Computed values

Zn3GaRhO6 in R3m / r2SCAN meta-GGA / rms displacement along one axis at 0 K (Zn): 0.042 Å / rms displacement along one axis at 0 K (Ga): 0.036 Å / rms displacement along one axis at 0 K (Rh): 0.029 Å / rms displacement along one axis at 0 K (O): 0.052 Å